Crystal & Case & expt. & Method & Intrinsic (phonon-limited) resistivity ρ at room temperature [micro-ohm cm] & r2SCAN electron mean free path at room temperature, including any spin-orbit correction [nm] \\
\hline
AlB2-type VB$_{2}$ & spin-orbit: if heavy & resistivity = 13 μΩ cm & phonons alone in r2SCAN, at 300 K & 8.04 & 9.6 \\